Calculated properties

Calculations on As₂NbO₁₀Ta [Pm, no. 6] with PET-OMat-S+D3(BJ) (machine-learned potential) yield a shear modulus (Hill average) of 69.71 GPa, a Young's modulus (Hill average) of 174.5 GPa, a Poisson's ratio (Hill average) of 0.251, a longitudinal speed of sound in a polycrystal of 5.953 km/s, a transverse speed of sound in a polycrystal of 3.431 km/s and an elastic Debye temperature of 499.8 K.
Calculations on a 2D sheet of BrRe₃Se₂Te₂ (+0.5% biaxial strain in its plane) with DFT-PBE yield an ionization potential of 5.94 eV.
Calculations on Ba2LaTaO6 [C2/m] (-2% biaxial strain in the (001) plane) with HSE06@PBE yield a calculated smallest direct gap of 5.543 eV.
With DFT-PBE, we obtain for Li7TaO6 [R3] (+1.5% biaxial strain in the (0001) plane) (remark: doubtful) a mean electron effective mass of 2.59 electron masses.
Calculations on NaMn2InSe4 [I-42m] with DFT-HSE06 yield a calculated band gap of 2.68 eV.
With DFT-r2SCAN, we obtain for C₅Ge₂Si₄Sn₃ [Cm, no. 8] a density of states within about 0.4 eV of the Fermi level of 0.164 states/eV per atom.
With DFT-PBE, we obtain for the lithium ruthenium phosphide LiRu₆P₄ [P-6m2, no. 187] a density of states within about 0.4 eV of the Fermi level of 0.618 states/eV per atom.
With PBE+D3(BJ), we obtain for AgBiPCl [Pmn21] (-0.75% uniaxial strain along [100]) a volume of 23.1 Å³ per atom.